crystal  case  method  remark  Ga 2p core-level binding energy shift relative to the Ga average in the defect-free film [eV]
InGaZnO₄ (amorphous, quench rate = 3 K/ps)  Ga atom (with a share of the trapped electrons; neighbours O at 1.88, 1.90 and 1.91 Å; nearest metal In at 2.66 Å; 3.06 Å from the defect) at interstitial H (charge -1; as a hydroxyl; nearest metals Ga at 2.4 Å, Zn at 2.5 Å, Zn at 2.9 Å, Zn at 2.9 Å and Ga at 3.1 Å)  HSE06 ΔSCF on r2SCAN geometries  not checked against measurements; a learned potential made the glass; metals trap two of the electrons, and in HSE06 such forms are almost never as stable as charge +1; without the cell's charged background, about 0.2 eV higher per unit of positive charge  -0.53
am-Ga₂O₃  Ga atom (with a share of the trapped electrons; neighbours O at 1.97, 1.99, 1.99, 2.11 and 2.24 Å; nearest metal Ga at 2.67 Å; 1.61 Å from the defect) at an O vacancy (charge 0; the missing O was bonded to 3 Ga; nearest metals Ga at 1.5 Å, Ga at 1.6 Å, Ga at 2.2 Å, Ga at 3.4 Å and Ga at 3.5 Å)  HSE06 ΔSCF on r2SCAN geometries  not checked against measurements; a learned potential made the glass  -0.71